Calculated properties

With r2SCAN+rVV10, we obtain for the reaction OH* + HCOOH → O2CH* + H2O (surface group's replacement) on hydroxylated rutile-SnO2(110) carrying 4.7 terminal OH nm⁻² and 4.7 bridging OH nm⁻² (1.29 nm² supercell) (remark: sensitive to the slab's thickness) a Bader charge of the reacting Sn atom at the transition state of 2.59 e and a Bader charge of the reacting H atom at the transition state of 0.64 e.